Si₂Ti in Cmcm, zirconium-for-silicon substitution, the lowest of the inequivalent sites, rich limits set by the pure elements or spontaneous vacancies, ignoring other compounds | RPBE on r2SCAN geometries (remark: not checked against measurements) | Zr impurity formation energy in the Ti-rich limit, referenced to bulk Zr 0.22 eV | Zr impurity formation energy in the Si-rich limit, referenced to bulk Zr 0.91 eV
an extra Co atom in amorphous SiOₓ with x = 1.5, charge +2, Fermi level at mid-gap, mean over cells' lowest sites | r2SCAN+rVV10 on r2SCAN geometries (remark: not checked against measurements; the glass is a bond-switching model) | dissolution energy relative to bulk Co 4.97 eV | E_sol vs. isolated Co atom 0.08 eV
RuSi in Pm3̄m, bromine interstitial, most stable site, Br taken from HBr with release of H2 | RPBE on rescaled r2SCAN geometries (remark: not checked against measurements; the small cell strains the interstitial, raising its energy) | solution energy without ZPE correction 10.80 eV | dissolution energy with r2SCAN zero-point correction 10.81 eV
NTa in P6̄m2, I bound to the Ta vacancy, I next to 6 N and 8 Ta, including the vacancy's formation, I taken from I2 gas, removed Ta referred to the pure element | RPBE on rescaled r2SCAN geometries (remark: not checked against measurements) | solution energy without ZPE correction 8.66 eV | dissolution energy with r2SCAN zero-point correction 8.68 eV